Calculated properties

| compound | case | functional | remark | result |
|---|---|---|---|---|
| interstitial N2 molecule in amorphous In-Ga-Zn oxide (In:Ga:Zn = 2:3:1) | void-adjacent site average | HSE06 + transition-state theory with r2SCAN prefactors | a learned potential made the glass; not checked against measurements; a lower hop is often missed; one hop doesn't show how mobile it is | lg of the lowest-barrier N2 hop rate in s⁻¹ at 100 °C and charge 0 -16.2; lg of the lowest-barrier N2 hop rate in s⁻¹ at 250 °C and charge 0 -8.0; lg of the lowest-barrier N2 hop rate in s⁻¹ at 400 °C and charge 0 -3.4 |
| vacant O site in amorphous Al–Sn–Zn oxide (Al:Sn:Zn = 1:2:4) | site-averaged value | DD-PBE0 + transition-state theory with r2SCAN prefactors | a learned potential made the glass; not checked against measurements | log10 vacancy hopping rate [s⁻¹], lowest-E_a jump, charge +2, 100 °C 3.9; log10 vacancy hopping rate [s⁻¹], lowest-E_a jump, charge +2, 250 °C 6.5; log10 vacancy hopping rate [s⁻¹], lowest-E_a jump, charge +2, 400 °C 8.0 |
| hydrogen interstitial (H_i) in a-In-Ga-Mg-O with In:Ga:Mg = 1:1:1 | site-averaged value | HISS + transition-state theory with r2SCAN prefactors | a learned potential made the glass; not checked against measurements | log10 k_hop(100 °C) in s⁻¹, minimum-E_a H⁺ transfer to a neighbouring O, defect charge +1 3.6; log10 k_hop(250 °C) in s⁻¹, minimum-E_a H⁺ transfer to a neighbouring O, defect charge +1 6.3; log10 k_hop(400 °C) in s⁻¹, minimum-E_a H⁺ transfer to a neighbouring O, defect charge +1 7.8 |
| interstitial O in amorphous In-Ga-Zn oxide (In:Ga:Zn = 1:4:1) | mean over sites | DD-PBE0 + transition-state theory with r2SCAN prefactors | a learned potential made the glass; not checked against measurements; it may sooner change its charge at most sites; a lower hop is often missed | log10 of the lowest-barrier hop rate per second, charge 0, O-O bond passing to another pair of O, at 100 °C -7.1; log10 of the lowest-barrier hop rate per second, charge 0, O-O bond passing to another pair of O, at 250 °C -1.3; log10 of the lowest-barrier hop rate per second, charge 0, O-O bond passing to another pair of O, at 400 °C 1.9 |
| amorphous indium gallium oxide (In:Ga = 1:2 in atomic ratio) with interstitial oxygen | site-averaged value | r2SCAN + transition-state theory | a learned potential made the glass; not checked against measurements; it may sooner change its charge at most sites; a lower hop is often missed | log10 of the lowest-barrier hop rate per second, charge 0, O-O bond passing to another pair of O, at 100 °C -1.6; log10 of the lowest-barrier hop rate per second, charge 0, O-O bond passing to another pair of O, at 250 °C 2.6; log10 of the lowest-barrier hop rate per second, charge 0, O-O bond passing to another pair of O, at 400 °C 5.0 |
| interstitial O2 molecule in amorphous In-Ga-Zn oxide (In:Ga:Zn = 3:2:1) | void-adjacent site average | HSE06 (relaxed in HSE06) + transition-state theory with r2SCAN prefactors | a learned potential made the glass; not checked against measurements; it may sooner change its charge at most sites; a lower hop is often missed; one hop doesn't show how mobile it is | lg of the lowest-barrier O2 hop rate in s⁻¹ at 100 °C and charge 0 -13.8; lg of the lowest-barrier O2 hop rate in s⁻¹ at 250 °C and charge 0 -6.4; lg of the lowest-barrier O2 hop rate in s⁻¹ at 400 °C and charge 0 -2.3 |
| Cl on O's site in amorphous In-Ga-Zn oxide (In:Ga:Zn = 2:1:2) | mean over sites | HISS + transition-state theory with r2SCAN prefactors | a learned potential made the glass; not checked against measurements; a lower hop is often missed; one hop doesn't show how mobile it is | log10 Γ for the lowest-barrier hop of Cl to another site, Γ in s⁻¹, q = +1, 100 °C -6.1; log10 Γ for the lowest-barrier hop of Cl to another site, Γ in s⁻¹, q = +1, 250 °C -0.8; log10 Γ for the lowest-barrier hop of Cl to another site, Γ in s⁻¹, q = +1, 400 °C 2.2 |
| O vacancy in amorphous In-Ga-Sn-Zn oxide (In:Ga:Sn:Zn = 2:1:1:2) | site-averaged value | HSE06 + transition-state theory with r2SCAN prefactors | a learned potential made the glass; not checked against measurements; leaves out hops that are too fast for the theory, which lowers the mean | log10 vacancy hopping rate [s⁻¹], lowest-E_a jump, charge +2, 100 °C 4.4; log10 vacancy hopping rate [s⁻¹], lowest-E_a jump, charge +2, 250 °C 6.8; log10 vacancy hopping rate [s⁻¹], lowest-E_a jump, charge +2, 400 °C 8.1 |